First-principles data

| formula | system | method | remark | minimum pseudocubic lattice parameter [Å] | median of the three pseudocubic lattice parameters [Å] | longest pseudocubic lattice parameter [Å] |
|---|---|---|---|---|---|---|
| monoclinic (P21/c) ZrO2 with Gd on 3.12% of the cation sites, Sc on 3.12% of the cation sites and compensating vacancies on 1.56% of the O sites | stress-free, one quasi-random Zr30GdScO63 cell | HSE06 | not checked against measurements | 5.166 | 5.209 | 5.324 |
| tetragonal Hf₀.₅Zr₀.₅O₂:Al,P (P42/nmc, 9.38% Al and 9.38% P relative to all cations) | fully relaxed, single Hf₁₃Zr₁₃Al₃P₃O₆₄ SQS | LDA | not checked against measurements; the tetragonal cell is distorted, and is tetragonal only on average | 4.925 | 5.046 | 5.109 |
| monoclinic polymorph of ZrO₂ (space group P21/c) | polar-phase (001) in-plane lattice, ε∥ = +3%, this phase in its lowest-energy epitaxial orientation | r2SCAN | not checked against measurements | 5.127 | 5.224 | 5.445 |
| monoclinic (P21/c) Hf0.5Zr0.5O2 with Ca on 6.25% of the cation sites and compensating vacancies on 3.12% of the O sites | clamped to the polar phase's (001) plane at -2% biaxial strain, in its own lowest orientation, one quasi-random Hf15Zr15Ca2O62 cell | LDA | not checked against measurements | 4.902 | 5.097 | 5.327 |